ZrV2S4Se2 (P-3m1)
functional: r2SCAN+rVV10
remark: without LO-TO splitting
ω_max(Γ): 382 1/cm

SrHfO3 (Cmcm), (001) plane strained biaxially by +2%
functional: PBEsol
remark: without LO-TO splitting
ω_max(Γ): 793 1/cm

LaNiSn (P6_3/mmc)
functional: PBEsol
remark: without LO-TO splitting
ω_max(Γ): 192 1/cm

Zn2Si (P-3m1)
functional: MACE-MPA-0 (machine-learned potential)
remark: doubtful: it relaxed to a cell whose proportions differ from the given one's by over 8%; without LO-TO splitting
ω_max(Γ): 123 1/cm

KRbAl2Te4 (P2/m)
functional: r2SCAN
remark: without LO-TO splitting
ω_max(Γ): 366 1/cm

L12 Fe3Pt (Pm-3m), (111) plane strained biaxially by +1.5%
functional: MACE-MPA-0 (machine-learned potential)
remark: without LO-TO splitting
ω_max(Γ): 214 1/cm

Hf4Mn (I4/m)
functional: PET-OMat-S (machine-learned potential)
remark: without LO-TO splitting
ω_max(Γ): 182 1/cm

Ti4Mo3Rh (Pmmm)
functional: PBEsol
remark: without LO-TO splitting
ω_max(Γ): 274 1/cm